| Formula | Symmetry | System | Theory | Work function φ [eV] |
|---|---|---|---|---|
| Zr3Ta2AlC2 | P3m1 | (11-20) facet, 7.9-Å-thick slab | DFT-r2SCAN | 3.23 |